Calculated properties

NiPS(1 0 0) surface (#14), 11.0 Å film
functional: DFT (r2SCAN)
average nearest-neighbor distance: 2.164 Å
slab thickness between the outermost nuclei: 9.305 Å
minimum interatomic distance: 2.128 Å